First-principles data

Within HSE06, Zr-site Ru (Ru(Zr)) in monoclinic ZrO₂ is found to have a nearest-neighbour distance d_NN of Ru (neighbour: O), charge +3 of 1.80 Å, a displacement of Ru from the lattice site in charge state +3 of 0.07 Å, a nearest-neighbour distance d_NN of Ru (neighbour: O), charge +2 of 1.85 Å, a displacement of Ru from the lattice site in charge state +2 of 0.04 Å, a nearest-neighbour distance d_NN of Ru (neighbour: O), charge +1 of 1.86 Å and a displacement of Ru from the lattice site in charge state +1 of 0.26 Å.

gadolinium-doped Hf₀.₅Zr₀.₅O₂ in the polar Pca2_1 phase, Gd on 12.5% of cation sites with compensating V_O on 3.12% of O sites (ε_biax = 0%, (001) film, one Hf₁₄Zr₁₄Gd₄O₆₂ SQS, monodomain, axes: 1 long, 3 along P (P = 0 in fluorite)) was studied in LDA (remark: not checked against measurements), where its stress-form piezoelectric constant (e33) equals -1.00 C/m2, its stress-form piezoelectric constant (e31) equals 0.04 C/m2, its stress-form piezoelectric constant (e32) equals -1.07 C/m2, its stress-form piezoelectric constant (e15) equals 0.23 C/m2 and its stress-form piezoelectric constant (e24) equals 0.81 C/m2.